DFT results

In2SeS, sheet by PBEsol (remark: doubtful: the cell and its end members may not have kept one structure) => mixing energy relative to isostructural InSe and InS sheets 1.881 meV/atom